First-principles data

compound & symmetry & case & method & remark & result \\
\hline
surface step CH$_3$C(C)C(C)CH* + O* → CH$_2$C(C)C(C)CH* + OH* on the (10$\bar{1}$1) face of ruthenium & - & - & harmonic transition-state theory on r2SCAN+rVV10//rev-vdW-DF2 & the same calculation in rev-vdW-DF2 missed its lab check on barriers; the barrier may be too low, as DFT didn't follow the whole path & common logarithm of the rate constant of the forward reaction in s⁻¹ per site, at 200 °C and unit coverages -0.4; common logarithm of the rate constant of the forward reaction in s⁻¹ per site, at 300 °C and unit coverages 1.8; common logarithm of the rate constant of the forward reaction in s⁻¹ per site, at 400 °C and unit coverages 3.4; log10(k$_{rev}$/s⁻¹) at 300 °C, per site at unit coverages 4.4 \\
am-HfO$_2$ with 6.7 F per nm² of surface & - & reaction Hf(NMe2)2* + 2 F* → Hf vacancy + HfF2(NMe2)2(g) at a top Hf atom (originally bonded to 5 F and 1 O), 1.19 nm² cell & r2SCAN+rVV10 & not checked against measurements; one patch of a glass that a learned potential made; the surface is metastable, as it has a lower form & E$_{des}$ of the etch product 5.00 eV \\
hexagonal tungsten carbide (WC) & P$\bar{6}$m2 & freestanding 1.85-nm-thick (0001)-oriented thin film, 13 atomic layers, both faces W-terminated & PBEsol on rescaled r2SCAN geometries & not checked against measurements & formation energy per atom relative to the bulk compound at 0 K (chemical potential of excess atoms taken from tungsten metal) 0.254 eV atom⁻¹; excess energy per unit nominal surface area at 0 K with metallic tungsten as the reference for surplus atoms 3.63 J/m^2 \\
gaseous BH3(NH2Me) & - & - & PBE0-D3(BJ) & - & coordination bond length B-H, central atom to ligand 1.213 Å; coordination bond length B-N, central atom to ligand 1.624 Å; IAO net atomic charge on the central boron atom -0.41 e; QTAIM charge on the central B 1.84 e \\
hexagonal vanadium nitride (VN) & P$\bar{6}$m2 & Ru$_\text{i}$ & r²SCAN & not checked against measurements; it pushes an atom of V off its site & impurity formation energy of Ru with μ_Ru = E$_{bulk}$(Ru) 12.20 eV \\
gas-phase reaction AsH2I → AsH + HI & - & - & transition-state theory on ωB97M(2)//ωB97M-V & not checked against measurements; the products need a change of spin & log10 k∞ (s⁻¹) at 200 °C -11.5; log10 k∞ (s⁻¹) at 300 °C -7.0; log10 k∞ (s⁻¹) at 400 °C -3.8 \\
amorphous In-Ga-Zn oxide (In:Ga:Zn = 5:1:6) & - & O atom (bonded to 1 In, 1 Ga and 2 Zn at 1.80 to 2.15 Å), defect-free, quenched sample 2 & LAK on r2SCAN geometries & such values missed their lab check; a learned potential made the glass & ¹⁷O C_Q 2.48 MHz \\
second intermediate in the aqueous cleavage of the Si-Si bond of SiH2-SiH2 in the ring SiH2(SiH2)4 (a cluster model of amorphous silicon) by F⁻ & - & 3 further explicit waters, etchant at 1 mol/L, associative path; at this point: with the bond broken and a new group on the center & B3LYP-D4/C-PCM & - & Si-Si bond distance (bond to the leaving group) 4.685 Å; Si–F distance to the incoming group 1.672 Å; bond angle between the newly attached and departing groups 138 degrees \\
clean TiN(100) & - & N atom (bonded to 2 C and Hf) of intact adsorbed Hf(NMe2)4, coverage 0.86 per nm² & r2SCAN ΔSCF on r2SCAN+rVV10 geometries & not checked against measurements & ΔBE_initial(N 1s) vs. N bonded to 2 C and Hf in Hf(NMe2)4(g), with Φ of the adsorbate-free surface added 0.12 eV \\
pristine Cu(111) & - & tricarbonyl(2,3-dimethylbutadiene)ruthenium adsorbed on a full inhibitor layer of pyridine (bound by pyridine → C5H4N* + ½ H2; 4.7 per nm²), 1.48 nm² cell, gas at 10 Pa & transition-state theory on r2SCAN+rVV10 & not checked against measurements; with estimated vibrations & log10(equilibrium coverage) of the molecularly adsorbed species at 250 °C, as a fraction of sites and with reactions neglected -10.4 \\
pristine W(110) & - & reaction Hf(MeCp)2Me(OMe) → Hf(MeCp)2(OMe)* + Me* (Hf(MeCp)2Me(OMe) = methoxo(methyl)bis(methylcyclopentadienyl)hafnium) at a full inhibitor layer of acetic acid (bound by AcOH → C2H3O2* + ½ H2; 7.4 per nm²), 1.48 nm² cell, gas at 10 Pa & transition-state theory on r2SCAN+rVV10 & not checked against measurements; from a constrained structure, not a true saddle; the final products' energy is unknown; with estimated vibrations & log10 of the net turnover frequency in s⁻¹ at 150 °C, neglecting competing reactions -83.0; log10 of the net turnover frequency in s⁻¹ at 250 °C, neglecting competing reactions -68.1; log10 of the net turnover frequency in s⁻¹ at 350 °C, neglecting competing reactions -58.0 \\
amorphous mixed oxide of indium, gallium and zinc in the atomic proportions 1:2:1 & - & In atom (with a share of the trapped electrons; neighbours O at 2.14, 2.17, 2.23 and 2.61 Å; nearest metal Zn at 2.66 Å; 2.4 Å from the defect) at interstitial H (charge -1; as a hydroxyl; nearest metals Ga at 2.3 Å, In at 2.4 Å, Ga at 2.6 Å, Zn at 2.6 Å and In at 2.6 Å) & r²SCAN & a learned potential made the glass; metals trap two of the electrons, and in HSE06 such forms are almost never as stable as charge +1; includes a lasting rearrangement of the glass & sphere-projected s population difference for the same atom (defective minus defect-free) 0.21 \\
bare Si(100), with buckled dimers (p(2×2)) & - & band of the Si-Cl stretch of Cl bonded to Si (mixed with the motion of the slab's own bonds; one mode per cell) at the reacting site after the step SiMe3Cl → SiMe3* + Cl*, 1.2 nm² cell & PBEsol & not checked against measurements; the product may have lower forms & integrated IR absorption intensity per cell, polarised along the surface normal 12 km/mol \\
amorphous mixed oxide of indium, gallium and zinc in the atomic proportions 3:1:2 & - & O atom (bonded to 2 In and 1 Zn at 1.93 to 2.13 Å), defect-free, quenched sample 3 & HSE06 on r2SCAN geometries & such values missed their lab check; a learned potential made the glass & ¹⁷O C_Q 5.82 MHz \\
gas-phase reaction Ru(C6H6)(chd) → Ru(chd) + C6H6 & - & chd: 1,3-cyclohexadiene & a collision-limit estimate on CCSD(T)//PBE0-D3(BJ) with Lindemann falloff & not checked against measurements & log10 of the upper-bound first-order rate constant (s⁻¹) at 300 °C under 100 Pa of N$_2$ -11.3 \\
a 4-layer stack of WS2 in AbA BcB AbA BcB stacking & - & sites lettered from the bottom, anions in capitals, in an applied vertical field D/ε0, positive upward, atoms held fixed, steps are vacuum above minus below, without the applied field's own drop & LDA & not checked against measurements & electrostatic potential jump at a displacement field of -2 V/nm -4225.0 mV; electrostatic potential jump at a displacement field of -1 V/nm -2152.8 mV; electrostatic potential jump at a displacement field of -0.4 V/nm -909.4 mV; electrostatic potential jump at a displacement field of 0 V/nm -80.5 mV; electrostatic potential jump at a displacement field of 0.4 V/nm 748.4 mV; electrostatic potential jump at a displacement field of 1 V/nm 1991.7 mV \\